According to r²SCAN, monoclinic CaPt6B3 in Cm, monoclinic has a Bader partial charge averaged over Ca sites of 1.41 e, a Bader partial charge averaged over Pt sites of -0.46 e and a Bader partial charge averaged over B sites of 0.44 e. At the r²SCAN level, delta-Er2S3 in P21/m shows a Bader partial charge averaged over Er sites of 1.99 e and a Bader partial charge averaged over S sites of -1.32 e. At the r²SCAN level, tetragonal ZrNi5Si in P4/mmm, tetragonal shows a Bader partial charge averaged over Zr sites of 1.58 e, a Bader partial charge averaged over Ni sites of -0.43 e and a Bader partial charge averaged over Si sites of 0.56 e. According to r2SCAN+rVV10, orthorhombic La3PS2 in Immm, orthorhombic has a Bader partial charge averaged over La sites of 1.63 e, a Bader partial charge averaged over P sites of -1.87 e and a Bader partial charge averaged over S sites of -1.51 e. At the r²SCAN level, tetragonal Ba2Rh3PdSn4 in P-4m2, tetragonal shows a Bader partial charge averaged over Ba sites of 1.27 e, a Bader partial charge averaged over Rh sites of -0.93 e, a Bader partial charge averaged over Pd sites of -0.69 e and a Bader partial charge averaged over Sn sites of 0.23 e. At the r²SCAN level, tetragonal Mg2RhGa8 in P4/mmm, tetragonal shows a Bader partial charge averaged over Mg sites of 1.60 e, a Bader partial charge averaged over Rh sites of -1.02 e and a Bader partial charge averaged over Ga sites of -0.27 e. According to r2SCAN+U, orthorhombic CdCo(AsO4)(OH) in Pnma, orthorhombic has a Bader partial charge averaged over Cd sites of 1.40 e, a Bader partial charge averaged over Co sites of 1.45 e, a Bader partial charge averaged over H sites of 0.64 e, a Bader partial charge averaged over As sites of 2.79 e and a Bader partial charge averaged over O sites of -1.25 e. According to r²SCAN, tetragonal ZrZn11 in I41/amd, tetragonal has a Bader partial charge averaged over Zr sites of 1.44 e and a Bader partial charge averaged over Zn sites of -0.13 e. At the r2SCAN+rVV10 level, monoclinic C4H14Cl2N2O in C2/c, monoclinic shows a Bader partial charge averaged over C sites of 0.28 e, a Bader partial charge averaged over H sites of 0.28 e, a Bader partial charge averaged over O sites of -1.22 e, a Bader partial charge averaged over N sites of -1.11 e and a Bader partial charge averaged over Cl sites of -0.77 e. According to r2SCAN+rVV10, monoclinic CH8GaN in C2/c, monoclinic has a Bader partial charge averaged over N sites of -1.18 e, a Bader partial charge averaged over H sites of -0.04 e, a Bader partial charge averaged over Ga sites of 1.22 e and a Bader partial charge averaged over C sites of 0.28 e. According to r²SCAN, monoclinic CsRb3Cd2Ge2 in Pm, monoclinic has a Bader partial charge averaged over Cs sites of 0.65 e, a Bader partial charge averaged over Rb sites of 0.71 e, a Bader partial charge averaged over Cd sites of -0.24 e and a Bader partial charge averaged over Ge sites of -1.14 e. At the r²SCAN level, tetragonal ScPt6Ga in P4/mmm, tetragonal shows a Bader partial charge averaged over Sc sites of 1.72 e, a Bader partial charge averaged over Pt sites of -0.45 e and a Bader partial charge averaged over Ga sites of 0.97 e.